r²SCAN predicts that Er2Ni12Ge7 (P-6, No. 174) has an enthalpy of formation of -0.48 eV per atom.